DFT results

When HfO2 (hafnia) in P42/nmc, no. 137 is calculated with PBEsol, the lattice constant a is 3.552 angstrom, the lattice constant c is 5.131 angstrom and the theoretical density is 10.80 g/cm3. When HfO2 (tetragonal, P42/nmc) is measured, the density is 10 g/cm³ (high-temperature form).